Computed values

| formula | symmetry | theory | net magnetization [Bohr magnetons per atom] |
|---|---|---|---|
| zinc telluride ZnTe2 | Pa-3, No. 205 | r2SCAN meta-GGA | 0.00 |
| 2H-TaSe2 | - | optB86b-vdW | 0.00 |
| LiMn3Te4 | P-43m | r2SCAN meta-GGA | 1.75 |
| HgPo | Fm-3m | r2SCAN+rVV10 | 0.00 |